Calculated properties

ZrPd5Zn4 [P4/mmm], Hg_Zn defect (site 2 of 2), site fraction 1/16 / r2SCAN+SOC / DOS near EF (about ±0.4 eV): 0.419 states/eV per atom
Ti6PtAu [Pm-3] / optB88-vdW / DOS near EF (about ±0.4 eV): 1.198 states/eV per atom
Ti2Cu3Al3 [Pmmm], Ti_Al× defect (site 1 of 3), calculated in a cell of 32 atoms / r2SCAN+D3(BJ)-ATM (remark: doubtful: the average over energy may be far from the value at the Fermi level itself, and can even change the other way) / DOS near EF (about ±0.4 eV): 0.711 states/eV per atom
Rh15Ir2Pt19 [Cm], middle impurity pair / HISS / DOS near EF (about ±0.4 eV): 0.995 states/eV per atom
A15 V3Pd / r2SCAN-L / DOS near EF (about ±0.4 eV): 1.348 states/eV per atom
TaTi2SnS8 [P2/m] / BEEF-vdW / DOS near EF (about ±0.4 eV): 0.367 states/eV per atom
MgY3Sc3Se8 [R-3m], V_Se× defect (6-fold site), calculated in a cell of 30 atoms / HSE06 / DOS near EF (about ±0.4 eV): 0.272 states/eV per atom
TiMo3S5Se3 [Cm], V_S× defect (site 4 of 5), calculated in a cell of 24 atoms / rVV10 / DOS near EF (about ±0.4 eV): 0.416 states/eV per atom
Zr3Pd4 [R-3] / r2SCAN / DOS near EF (about ±0.4 eV): 0.708 states/eV per atom
NiTeO2 [R-3m] / r2SCAN / DOS near EF (about ±0.4 eV): 0.276 states/eV per atom / highest spin magnetic moment among all atomic sites: 1.620 Bohr magnetons
Ir4ZnSn7 [Immm], close dopant pair / PBEsol / DOS near EF (about ±0.4 eV): 0.519 states/eV per atom
Ti3MoSi4 [Cmc21] / TPSS / DOS near EF (about ±0.4 eV): 0.587 states/eV per atom
Ni3Al2 [Fdd2], Co_Ni defect (site 1 of 2), site fraction 1/18 / HSE12s (remark: doubtful: the run may have ended in a false, metastable or unconverged electronic or spin state) / DOS near EF (about ±0.4 eV): 0.360 states/eV per atom
BaMg2Sn2 [P4/nmm] / r2SCAN+rVV10 / DOS near EF (about ±0.4 eV): 0.216 states/eV per atom
Ta2BSe2, freestanding sheet / TASK / DOS near EF (about ±0.4 eV): 0.277 states/eV per atom
UCoAs2 [P4/nmm] / r2SCAN / DOS near EF (about ±0.4 eV): 0.921 states/eV per atom / degree of spin polarisation around EF: 42.71 % / highest spin magnetic moment among all atomic sites: 1.681 Bohr magnetons
Ti2GaN [P63/mmc], Sn_Ti defect, site fraction 1/16 / r2SCAN+SOC / DOS near EF (about ±0.4 eV): 0.422 states/eV per atom
SrPd3Si [P4/nmm] / HISS / DOS near EF (about ±0.4 eV): 0.273 states/eV per atom
Ir16Al15Co [Fm-3m] / HISS / DOS near EF (about ±0.4 eV): 0.085 states/eV per atom / degree of spin polarisation around EF: 13.62 % / highest spin magnetic moment among all atomic sites: 2.444 Bohr magnetons
NbSi4C5 [I-4m2], V_C× defect (site 3 of 3), calculated in a cell of 50 atoms / r2SCAN / DOS near EF (about ±0.4 eV): 0.188 states/eV per atom
HfTa5C6 [C2/m] / HISS / DOS near EF (about ±0.4 eV): 0.218 states/eV per atom
NpSbTe [P4/nmm], V_Te× defect, calculated in a cell of 24 atoms / PBEsol / DOS near EF (about ±0.4 eV): 2.406 states/eV per atom / degree of spin polarisation around EF: 90.06 % / total spin magnetic moment of the cell: 31.42 Bohr magnetons / highest spin magnetic moment among all atomic sites: 3.701 Bohr magnetons
Nb2Te [P4/nmm], S_Te defect, site fraction 1/8 / r2SCAN+D3(BJ) / DOS near EF (about ±0.4 eV): 0.592 states/eV per atom
ordered PtSe1.6Te0.4 [P-1], S_Se defect (site 1 of 4), site fraction 1/16 / rev-vdW-DF2 / DOS near EF (about ±0.4 eV): 0.292 states/eV per atom
PdNiGe [P4/nmm], Ag_Ge defect, site fraction 1/8 / PBEsol / DOS near EF (about ±0.4 eV): 0.367 states/eV per atom
HfPdCu [P4/nmm], Ag_Pd defect, site fraction 1/8 / PBEsol / DOS near EF (about ±0.4 eV): 0.333 states/eV per atom
MgNbIrNi [F-43m] / MS-B86bl / DOS near EF (about ±0.4 eV): 0.828 states/eV per atom
TiNbV [P4/nmm], v_V× defect, calculated in a cell of 24 atoms / r2SCAN / DOS near EF (about ±0.4 eV): 1.373 states/eV per atom
Ti3NiAgAl [I4/mmm] / PBEsol / DOS near EF (about ±0.4 eV): 1.047 states/eV per atom / shear modulus (VRH average): 50.47 GPa / VRH Young's modulus: 133.3 GPa / ΔE_mix vs. P4/mmm Ti3Ni2Al and P4/mmm Ti3Ag2Al: 54.89 meV per atom / Hill-averaged Poisson ratio: 0.321 / longitudinal sound velocity vl (polycrystalline): 5.556 km/s
Sr3ZrFe2O9 [P-3m1], V_Fe× defect, calculated in a cell of 45 atoms / BEEF-vdW / DOS near EF (about ±0.4 eV): 0.235 states/eV per atom / degree of spin polarisation around EF: -44.50 % / total spin magnetic moment of the cell: 14.21 Bohr magnetons / highest spin magnetic moment among all atomic sites: 2.230 Bohr magnetons
InAuCuBi [P3m1], neutral C interstitial, 36-atom cell / HSE06 / DOS near EF (about ±0.4 eV): 0.310 states/eV per atom
CsCl-type PdIn, Bi_Pd defect, site fraction 1/16 / PBEsol / DOS near EF (about ±0.4 eV): 0.336 states/eV per atom